DFT results

1. VReS4 in P-3m1, No. 164, +1.5% biaxial strain in (0001), no Poisson relaxation: optB88-vdW D(E) averaged from about 0.4 eV below to about 0.4 eV above E_F 0.681 states/eV per atom, DOS spin polarization near E_F -7.80 %, maximum site-projected spin moment 0.675 μ_B
2. ordered RuGe0.5Si0.5 in P4/mmm, No. 123: GGA-PBEsol volume 13 Å3/atom
3. LaIn3 in Pm-3m, No. 221: r²SCAN D(E) averaged from about 0.2 eV below to about 0.2 eV above E_F 0.499 states/eV per atom, Voigt–Reuss–Hill shear modulus 30.62 GPa, polycrystalline Young's modulus (Hill) 77.69 GPa, elastic constant C11 93.99 GPa, elastic constant C12 36.99 GPa, elastic constant C44 32.12 GPa
4. CoAuCu in P3m1, No. 156, pressure: 2.5 GPa: GGA-PBE calculated energy gap 0.0 eV
5. Mo3ReS5Se3 in P3m1, No. 156: optB88-vdW D(E) averaged from about 0.4 eV below to about 0.4 eV above E_F 0.253 states/eV per atom, maximum site-projected spin moment 0.001 μ_B
6. ordered Sn1.5Ge1.5N4 in C2, No. 5: PET-OMAD-S (machine-learned potential) softest optical mode frequency at q = 0 (negative if unstable) 74.77 1/cm
7. HfTiPtSe6 in P3m1, No. 156, +4.5% biaxial strain in (0001), no Poisson relaxation: LDA (remark: doubtful) D(E) averaged from about 0.2 eV below to about 0.2 eV above E_F 0.287 states/eV per atom
8. NbTiO4 in P21/c: GGA-PBEsol ΔH_f -2.9 eV/atom
9. NaAu2 in Fd-3m, No. 227, (001) plane strained biaxially by -0.5%: GGA-PBEsol (remark: without LO-TO splitting) maximum zone-center phonon frequency (no LO-TO splitting) 224 1/cm
10. W2Mo2S5Se3 in Pm, No. 6, uniaxial strain ∥ [100]: -1.2%: HSE06@PBE calculated E_g (direct) 1.683 eV
11. Ta5O12 in C2, No. 5: r²SCAN (remark: doubtful: it includes the strain energy of another functional's geometry) ΔH_f -2.8 eV/atom
12. Nb4CP3 in Pmmm, No. 47: GGA-PBE D(E) averaged from about 0.2 eV below to about 0.2 eV above E_F 0.574 states/eV per atom
13. CdO (cadmium oxide), atomically thin sheet, strained +2.4% along both in-plane axes: rSCAN (remark: doubtful) energy relative to the unstrained structure 25.46 meV/atom, avg. in-plane σ_2D (tension > 0) 3.275 N/m
14. Cd3Be3S5Se in P3m1, No. 156: LDA effective mass of electrons 0.21 mₑ
15. HfWFe2 in Pmmm, on the lattice of HfWRu2: WC D(E) averaged from about 0.2 eV below to about 0.2 eV above E_F 1.032 states/eV per atom, Fermi velocity averaged over the Fermi surface 2.755 10⁵ m/s, DOS spin polarization near E_F 25.02 %, maximum site-projected spin moment 1.579 μ_B
16. Mn2AlO4 in Imma, No. 74, (001) plane strained biaxially by +0.5%: GGA-PBE (remark: doubtful) D(E) averaged from about 0.4 eV below to about 0.4 eV above E_F 0.351 states/eV per atom